First-principles data

Formula	Case	Functional	Remark	Result
cyclo-C(CCO)CCHCHCH_ads at the Rh(211) surface	-	rev-vdW-DF2	-	net charge of the adsorbed species by Bader analysis -0.80 e; work function shift on adsorption at 1 adsorbate per 1.07 nm² -0.22 eV; harmonic ν_max of the adsorbate 3090 cm-1
OH adsorbed on hydroxylated rutile SnO2(110), with 4.7 terminal OH and 4.7 bridging OH per nm²	coverage 0.78 per nm², intact	r2SCAN+rVV10	at best metastable, as a reacted form is lower in r2SCAN+rVV10	net charge of the adsorbed species by Bader partitioning -0.20 e; E_vac(after adsorption) − E_vac(before adsorption) -0.05 eV; adsorbate magnetic moment, Hirshfeld spin analysis, magnitude 0.67 μB
Mo((CH3)3CN)2(NH) adsorbed on Mo/N-terminated β-Mo2N(001)	-	rev-vdW-DF2	-	net charge of the adsorbed species by Bader analysis -1.09 e; work function shift on adsorption at 1 adsorbate per 1.62 nm² -0.90 eV; harmonic ν_max of the adsorbate 3356 cm-1
adsorbed CHNH on Si-terminated Mo3Si(110)	-	rev-vdW-DF2	-	net charge of the adsorbed species by Bader analysis -1.39 e; work function shift on adsorption at 1 adsorbate per 1.35 nm² -0.36 eV; harmonic ν_max of the adsorbate 3341 cm-1
SiF3 adsorbed on Ir(211) precovered with 16.4 Si per nm²	1.09 nm² cell	rev-vdW-DF2	the surface itself rearranges; the layer rearranges into a lower form than its reference; the layer is metastable	net charge of the adsorbed species by Bader analysis -0.20 e; work function change upon adsorption, ΔΦ 0.24 eV; harmonic ν_max of the adsorbate 907 cm-1
atomic Cl adsorbed on α-cristobalite SiO2(101) with 4.9 Si-H per nm²	surface concentration 0.61E14 cm-2	r2SCAN+rVV10	at best metastable, as a reacted form is lower in r2SCAN+rVV10	net charge of the adsorbed species by Bader partitioning -0.36 e; E_vac(after adsorption) − E_vac(before adsorption) 0.40 eV; adsorbate magnetic moment, Hirshfeld spin analysis, magnitude 0.39 μB
tricarbonyl(1,3-cyclohexadiene)ruthenium adsorbed on bare monoclinic WO3(001)	coverage 0.92 × 10¹⁴ cm⁻², molecular state	r2SCAN+rVV10	-	net charge of the adsorbed species by Bader partitioning 0.05 e; E_vac(after adsorption) − E_vac(before adsorption) -1.15 eV
thiophene adsorbed on 4H-SiC(0001), with one OH on each top Si atom	coverage 1.02 per nm², intact	r2SCAN+rVV10	an idealized termination	net charge of the adsorbed species by Bader partitioning 0.04 e; E_vac(after adsorption) − E_vac(before adsorption) -0.06 eV